DFT results

According to r2SCAN, orthorhombic NiMnTi₂N₄ (space group Pmmn) has a cell volume per atom of 10.9 Å³/atom.

At the r2SCAN level, orthorhombic La₆NbNi (space group Pmmn) shows a cell volume per atom of 32.5 Å³/atom.

At the r2SCAN level, orthorhombic Pt₃Ge₅ (space group Pnma) shows a cell volume per atom of 17.9 Å³/atom.

According to r2SCAN+rVV10, orthorhombic ScMg₃TiSb₄ (space group Pmn2₁) has a cell volume per atom of 25.0 Å³/atom.

At the r2SCAN level, Ta2Os6C (space group Fm-3m) shows a cell volume per atom of 13.9 Å³/atom.

At the r2SCAN+rVV10 level, trigonal Ni₃AgAs₃ (space group P3m1) shows a cell volume per atom of 15.1 Å³/atom.

According to r2SCAN, trigonal ScIn₃O₃ (space group P3) has a cell volume per atom of 16.4 Å³/atom.

At the r2SCAN level, tetragonal MnIrPt (space group P4mm) shows a cell volume per atom of 14.3 Å³/atom.

At the r2SCAN+rVV10 level, trigonal InGaSbAs (space group P3m1) shows a cell volume per atom of 28.5 Å³/atom.

At the r2SCAN+U level, monoclinic Ni₃HfO₅ (space group P2₁/c) shows a cell volume per atom of 10.3 Å³/atom.

At the r2SCAN level, monoclinic SrCoMnN₂ (space group C2) shows a cell volume per atom of 13.8 Å³/atom.

According to r2SCAN, trigonal Co₁₆Ni₈Au₃ (space group P-3m1) has a cell volume per atom of 11.6 Å³/atom.

According to PBEsol, trigonal Nb₃Fe₈Zn (space group P3m1) has a cell volume per atom of 12.2 Å³/atom.

At the r2SCAN level, TaGa2Ge2 (space group C2) shows a cell volume per atom of 16.8 Å³/atom.

At the r2SCAN level, cubic ScRu₃Ge (space group Fm-3m) shows a cell volume per atom of 15.3 Å³/atom.

According to r2SCAN, orthorhombic Zn₄SiN₄ (space group Cmc2₁) has a cell volume per atom of 13.2 Å³/atom.